L12 InPt₃(111) slab in Pm-3m, thickness t = 9.2 Å by PBEsol+SOC -> density of states within about 0.2 eV of the Fermi level 0.905 states/eV per atom